Simulation summary

Compound	Symmetry	Case	Functional	Remark	Result
amorphous mixed oxide of indium, gallium and zinc in the atomic proportions 3:2:1	-	O atom (bonded to 2 In and 1 Ga; 3.08 Å from the defect) at an O vacancy holding two H (charge +2; as one H on metal and a hydroxyl; the missing O was bonded to 2 In, 1 Ga and 1 Zn; nearest metals Ga at 1.9 Å, Zn at 2.4 Å, In at 2.7 Å, In at 3.0 Å and In at 3.7 Å)	r²SCAN	not checked against measurements; a learned potential made the glass; without the cell's charged background, about 0.2 eV higher per unit of positive charge; with the core hole its sign may differ	initial-state O 1s binding-energy shift (relative to its element's mean in the defect-free film) 0.45 eV; initial-state O 1s binding-energy shift (relative to the same atom without the defect) 0.31 eV
gaseous MoCl5(SMe2)	-	name: pentachloro(dimethyl sulfide)molybdenum	binary-encounter-Bethe (BEB) theory on Hartree-Fock orbitals with an ωB97M-V threshold	not checked against measurements; its ionization threshold is unsure; Hartree-Fock's electronic state may differ from DFT's	total electron-impact ionization cross section at 70 eV 28.1 Å²; total electron-impact ionization cross section at 100 eV 27.1 Å²; total electron-impact ionization cross section at 200 eV 21.2 Å²; total electron-impact ionization cross section at 500 eV 12.3 Å²; total electron-impact ionization cross section at 1000 eV 7.40 Å²
Si	Fd$\bar{3}$m	undissociated screw dislocation with interstitial C at its core,, Burgers vector 1/2⟨110⟩, line along ⟨110⟩, core structure: glide set, reconstructed with a double period, one defect per 15.4 Å of line	r²SCAN	-	distance from C to its nearest atom (at the core, charge 0) 1.9 Å; Löwdin charge of C (at the core, charge 0) -0.84 e; distance of its best site from the core's centre (charge 0) 1.0 Å; excess Voronoi volume of its best site in the clean core (charge 0) 3.2 %
isolated neutral C–Cs atom pair	-	lowest electronic state found, interaction energy divided by the bare nuclear Coulomb repulsion	scalar-relativistic r²SCAN	not checked against measurements	screening function (1 Å apart) 0.0146; screening function (1.1 Å apart) 0.0103; screening function (1.2 Å apart) 0.00708; screening function (1.3 Å apart) 0.00479; screening function (1.4 Å apart) 0.00318; screening function (1.5 Å apart) 0.00205
gas-phase dissociative electron attachment e⁻ + BCl2(OiPr) → BCl2 + OiPr⁻	-	-	B2GP-PLYP-D3(BJ)//ωB97X-D3(BJ)	not checked against measurements	thermochemical threshold energy at 0 K 4.13 eV
4H-SiC	-	arsenic replacing silicon, 4H polytype, quasicubic silicon site, +1 charge state, defect density 1 × 10²⁰ cm⁻³, without phonon-electron scattering	PBEsol (partly with r²SCAN force constants) + T-matrix and Boltzmann transport	the same calculation in r2SCAN missed its lab check on dopants that give free carriers; the defect's scattering is probably a little low	mean phonon-defect scattering rate from the force-constant change alone (2 THz) 0.0034 ns⁻¹; mean phonon-defect scattering rate from the force-constant change alone (3 THz) 0.022 ns⁻¹; mean phonon-defect scattering rate from the force-constant change alone (4 THz) 0.075 ns⁻¹; mean phonon-defect scattering rate from the force-constant change alone (6 THz) 0.42 ns⁻¹; mean phonon-defect scattering rate from the force-constant change alone (8 THz) 2.8 ns⁻¹; mean phonon-defect scattering rate from the force-constant change alone (12 THz) 3.7 ns⁻¹
interstitial Ru in amorphous HfAl$_2$O$_5$	-	charge -1, Fermi level at the gap centre, ⟨lowest-energy site⟩ averaged over the simulation cells	DD-PBE0 on r²SCAN geometries	not checked against measurements; a learned potential made the glass; the glass settled further in some cells	solution energy (against a free Ru atom) -0.37 eV
MgF$_2$	P4$_2$/mnm	rutile prototype, Strukturbericht C4	r²SCAN	-	Bader charge of F (on the site beside 3 Mg) -0.86 e; Bader charge of Mg (on the site beside 6 F) 1.72 e
CuAu-ordered GaAlAs$_2$	-	tantalum interstitial, ordered alloy	DD-RSH-CAM	a lower state may be missing; this method missed its lab check	highest stable charge 2 e; lowest stable charge -1 e
monoclinic (P21/c) ZrO$_2$ with Al on 3.12% of cation sites and F on 1.56% of anion sites	-	zero pressure, one Zr$_{31}$AlO$_{63}$F SQS	r²SCAN	not checked against measurements	shortest edge of the pseudocubic cell 5.149 Å; middle edge of the pseudocubic cell 5.199 Å; longest edge of the pseudocubic cell 5.345 Å
interfacial Si dangling bond with two Si and one O neighbours at SiO$_2$ on Si$_{0.75}$Ge$_{0.25}$(001) coherently strained to Si	-	0.7 Å into the Si0.75Ge0.25 from interface 2, total charge 0, reaction: Si• + HF → Si-F + H	HISS	one path at one site in one model; the released atom ends up bonded, not free; not checked against measurements	forward barrier 1.02 eV; reverse barrier 1.75 eV; reaction energy (final less initial state) -0.74 eV
H-passivated Si(001)-(2×1)	-	reaction SiCl2(g) + H* → SiHCl2* (insertion in a surface bond) at a surface Ge atom next to Ge, cell cross-section 2.36 nm² parallel to the surface	rev-vdW-DF2//r²SCAN+rVV10	not checked against measurements	adsorption energy before reaction (negative if bound) -0.58 eV; reaction energy (from the separated reactants to the product) -1.88 eV